According to transition-state theory on PBEsol, one adsorbed rhodium atom at a step with a triangular microfacet (B type) on the (111) surface of platinum (remark: the same calculation in r2SCAN+rVV10 missed its lab check on barriers; functionals disagree on its spin) has a hop frequency per pathway along the bottom of the step at 25 °C of 290 s⁻¹, a hop frequency per pathway along the bottom of the step at 100 °C of 27000 s⁻¹, a hop frequency per pathway along the bottom of the step at 250 °C of 4.7e+06 s⁻¹ and a hop frequency per pathway along the bottom of the step at 400 °C of 8.1e+07 s⁻¹.

According to transition-state theory on RPBE with PBEsol's prefactor, one adsorbed palladium atom at a step with a triangular microfacet (B type) on the (0001) surface of titanium (remark: the same calculation in r2SCAN+rVV10 missed its lab check on barriers) has a hop frequency per pathway along the bottom of the step at 25 °C of 1.5e+10 s⁻¹ and a hop frequency per pathway along the bottom of the step at 100 °C of 3.7e+10 s⁻¹.